DFT results

The Al_Si–S_Si center in Si (charge 0, spin 1/2, about Cs symmetry, nucleus: S with 2 Si at 2.30 Å and 1 Al at 2.43 Å, part of the defect, 2.76 Å from the atom with the most spin) was studied in r2SCAN on HSE06 geometries (remark: the isotropic part lacks core polarization), where its isotropic ³³S hyperfine coupling a equals 170 MHz and its axial ³³S hyperfine coupling b (A∥ = a + 2b) equals 2.27 MHz.